DFT results

| crystal | symmetry | method | remark | result |
|---|---|---|---|---|
| Nb4V2C3 | C2/m | LAK | - | calculated band gap 0.00 eV |
| trigonal ZrTiMoN3 | #156 | PET-OMat-S (machine-learned potential) | without LO-TO splitting | highest-frequency Γ mode without LO–TO splitting 549 cm^-1 |
| cubic EuSe | #225 | DFT (r2SCAN) | doubtful | DOS within ~0.2 eV of EF 0.559 states/eV per atom; spin polarization ratio near the Fermi energy 83.53 % |
| tetragonal MnCoPt3Ni3 | #115 | PET-OMat-S (machine-learned potential) | - | modulus of rigidity (Hill average) 82.51 GPa; modulus of elasticity (Hill average) 214.5 GPa; elastic constant C11 250.6 GPa; elastic constant C12 151.2 GPa; elastic constant C13 138.3 GPa; elastic constant C33 252.7 GPa |